pristine (111) facet of Cu, ordered monolayer of the thiol C6H6S (R-SH → RS* + ½ H2, R = phenyl), Γ = 3.64 molecules nm⁻², 1/cell by optB88-vdW on rev-vdW-DF2 geometries (remark: not checked against measurements; without the metal adatoms that real thiolates bind) -> reaction energy per molecule (from the uncoated surface and the gas, negative if favourable) -1.51 eV
clean alpha-Al2O3 (0001), ordered monolayer of the phosphonic acid C8H19O3P (R-PO(OH)2 → RPO3H* + H*, R = octyl, H* on a surface anion), Γ = 3.41 molecules nm⁻², 2/cell by rev-vdW-DF2 (remark: not checked against measurements; protons moved, so the layer isn't quite the equation's product; includes a rearrangement of the surface) -> reaction energy per molecule (from the uncoated surface and the gas, negative if favourable) -4.12 eV, reaction energy per area (from the uncoated surface and the gas, negative if favourable) -14.0 eV/nm²